Crystal	Symmetry	Case	Functional	Result	expt.
layered lithium niobite	-	+3% strain applied along the [1-100] axis	LDA	computed smallest valence-to-conduction band gap at the same k-point 1.351 eV	-
monoclinic NiPt2Ti3Si3	#9	-	SevenNet-l3i5 (machine-learned potential)	mean atomic volume 16.1 Å³/atom	-
rhombohedral YNaSSe	#160	-	LDA	direction-averaged hole mass mh (harmonic mean) 0.495 m0; median optical excitation energy 5.378 eV	-
tetragonal Co5V4Nb	#123	-	PET-OMat-S (machine-learned potential)	compression modulus 205 GPa	-
monoclinic Ru7Al	#10	-	BEEF-vdW	mean atomic volume 14.0 Å³/atom	-
monoclinic Sn2PdNiS6	#8	fixed PdPtSn2S6 cell	optB88-vdW	computed E_gap 0.57 eV	-
monoclinic GaPdMg	#14	-	HSE06	mean atomic volume 17.4 Å³/atom	-
orthorhombic AlIn5P3Sb3	#38	-	r2SCAN	E_form 0.01 eV/atom	-
monoclinic C6H2F4O2	#14	under biaxial strain of +3% in the (010) plane, other dimensions fixed	LDA	electron band mass 0.76 m0	-
Be2C	Fm-3m	-	AFQMC	cohesive energy Ec 5.179 eV/atom	cohesive energy = 5.12 eV per atom (cubic, atomization energy from thermochemical data at 298 K)
tetragonal PdIrMnTi	#131	-	MS1	E_form -0.65 eV/atom	-
tetragonal IrK2Cl2Br4	#139	-	r2SCAN+SOC	mean density of states in a window of roughly ±0.2 eV centred on EF 0.231 states/eV per atom; largest single-site spin moment (m_max) 0.344 μB; maximum on-site orbital magnetic moment (absolute value) 0.413 μB	-
tetragonal Co3Cr	#139	under biaxial strain of +1% in the (001) plane, other dimensions fixed	MEAM (force field)	ΔE vs. the undeformed cell 2.823 meV atom⁻¹; mean in-plane stress σ∥ (positive = tensile) 3.967 GPa	-
Mn2CuIn3	P4/mmm	-	r2SCAN	mean density of states in a window of roughly ±0.2 eV centred on EF 0.510 states/eV per atom; degree of spin polarisation around EF -31.65 %; largest single-site spin moment (m_max) 3.789 μB	-
monoclinic InZnSiN3	#9	-	PBEsol	direction-averaged hole mass mh (harmonic mean) 0.806 m0	-
tetragonal WNb3Ta4	#123	+1.6% strain applied along the [100] axis	r2SCAN	mean atomic volume 17.8 Å³/atom	-